Simulation summary

* hexagonal SrP (10-10) deposited on cubic BaO (100): r²SCAN+rVV10 work of separation 0.780 J m⁻², closest atomic contact across the interface 2.44 Å
* I4/m Ta4N5(001) on Fm-3m KCl(100): r²SCAN+rVV10 closest atomic contact across the interface 2.83 Å, interface dipole Δ 1.04 eV
* La<sub>2</sub>SnSe (space group #141): r²SCAN+rVV10 bulk modulus K 59 GPa
* Pm-3m ScAl3(110) on Pnma LaLuO3(100): r²SCAN+rVV10 closest atomic contact across the interface 1.96 Å, interface dipole Δ 0.766 eV
* AlGaAs (Al content 18.75%)/GaPSb (Sb content 31.25%) interface on GaAs(001): HSE06 + SOC barrier height for electrons going from the first layer to the second layer 0.196 eV, barrier height for holes going from the first layer to the second layer -0.274 eV, calculated band gap E<sub>g</sub> of the first layer 1.53 eV, calculated band gap E<sub>g</sub> of the second layer 1.46 eV
* Na (110)/TaN-terminated TaN (11−21) (ε-TaN structure) interface: r²SCAN+rVV10 work of separation 1.12 J m⁻², work of adhesion (capped at twice the metal surface energy) 0.526 J m⁻², wetting angle 0 degrees, interface spacing 2.15 Å
* rhombohedral LiRhO<sub>2</sub> (0001) deposited on tetragonal CuInS<sub>2</sub> (101): r²SCAN+rVV10 work of separation 0.432 J m⁻², closest atomic contact across the interface 2.42 Å, interface dipole Δ -2.14 eV
* tetragonal CuAl<sub>2</sub> (110) deposited on D019 Ti<sub>3</sub>Al (0001): r²SCAN+rVV10 work of separation 3.62 J m⁻², closest atomic contact across the interface 2.60 Å, contact potential difference V<sub>CPD</sub> 0.185 eV
* ML ZrSe<sub>3</sub> contacted by Ag (100): r²SCAN+rVV10 with HSE06 band edges (remark: the sheet didn't stay whole; this method failed a lab check: a barrier's change between two contacts, against spectra) Φ<sub>Bn</sub> 0.347 eV, Φ<sub>Bp</sub> 0.877 eV
* Fm-3m Pt(111) on Pcca BiGaO3(010): r²SCAN+rVV10 with HSE06 band edges (remark: this method failed a lab check: a barrier's change between two metals on one substrate) Φ<sub>Bn</sub> 1.77 eV, Φ<sub>Bp</sub> 1.17 eV
* I4/m Ta4N5(001) on Fm-3m Cu(111), fit 2: r²SCAN+rVV10 work of separation 2.06 J m⁻², closest atomic contact across the interface 2.09 Å, contact potential difference V<sub>CPD</sub> -2.07 eV
* InSb/InAlSb (In content 68.75%) interface on InSb(001): HSE06 + SOC barrier height for electrons going from the first layer to the second layer 0.316 eV, barrier height for holes going from the first layer to the second layer 0.0553 eV, calculated band gap E<sub>g</sub> of the first layer 0.0771 eV, calculated band gap E<sub>g</sub> of the second layer 0.448 eV